At the PET-OMat-S (machine-learned potential) level, Sc4PTe4 in I4/m shows a formation energy of -1.2 eV/atom.
According to PBEsol, ordered WSe₁.₅Te₀.₅ in P6̄m2, no. 187 (remark: doubtful: it includes the strain energy of another functional's geometry) has a formation energy of -0.4 eV/atom.